DFT results

[HSE06] ordered Na0.25Li0.75S (No. 21): theoretical band gap = 2.63 eV
[r²SCAN] ordered Hf0.8Ti0.2C (No. 87): lattice constant a = 7.247 Å, lattice constant c = 4.594 Å
[PET-MAD-S 1.6 (machine-learned potential)] ordered Sc8Se0.5S0.5 (No. 189): shear modulus (Hill average) = 43.08 GPa, Young's modulus (Hill average) = 104.5 GPa, elastic constant C11 = 107.4 GPa, elastic constant C12 = 35.34 GPa, elastic constant C13 = 35.00 GPa, elastic constant C33 = 120.1 GPa
[GGA-PBEsol] In2GeSTe2 (No. 156), neutral vacant indium site (next to 3 S and 3 Te), 24-atom simulation cell: density of states within about 0.4 eV of the Fermi level = 0.333 states/eV per atom
[SevenNet-l3i5 (machine-learned potential)] ZrPd6Zn (No. 123), neutral antisite palladium on the zinc sublattice, 32-atom supercell, elemental reference states: formation energy = 1.19 eV
[LDA] InGaSe3 (No. 11) (remark: doubtful: it includes the strain energy of another functional's geometry): formation energy = -0.40 eV/atom
[r²SCAN] BaAl2Sn2 (No. 129), (100) face, d_slab = 10.1 Å: work function = 3.67 eV
[HSE06] Nb5C2 (No. 2), neutral vacant niobium site (site 2 of 3), C-rich case, periodic cell with 28 atoms (remark: doubtful: it includes the strain energy of another functional's geometry): formation energy = 3.69 eV
[PET-MAD-S 1.6 (machine-learned potential)] YS2 (P21/c), (001) surface, 15.4 Å film: surface energy = 0.85 J/m2
[r²SCAN] CrCo3, film with its surfaces parallel to the (0001) planes, roughly 8 Å in thickness, outermost Co sites occupied by Fe (remark: doubtful: the cells may be in different spin or electronic states, so their differences needn't come from the stated change): net magnetic moment = 0.68 μB/atom
[GAM] Cd2ZnSSe2 (Cmc21): theoretical band gap = 1.23 eV
[HSE06] SrCa3Pd4Cu2Ge6 (No. 8): volume = 20.1 Å³/atom
[WC] ZrIn2Ga (I4/mmm) (remark: doubtful: it includes the strain energy of another functional's geometry): formation energy = -0.39 eV/atom
[GGA-PBEsol] monoclinic Ga2S3 (No. 9), gallium-site hafnium (site 2 of 2), 1 out of 12: net spin moment of the cell = 0.926 μB, largest spin moment on one atom = 0.224 μB
[GGA-PBEsol] CoNi7Si2Ge2 (No. 6), silicon-site gallium (next to 10 Ni), 1 out of 4: density of states within about 0.4 eV of the Fermi level = 0.491 states/eV per atom
[r²SCAN+D3(BJ)-ATM+SOC] Ru4Zn23In (No. 65): density of states within about 0.4 eV of the Fermi level = 0.349 states/eV per atom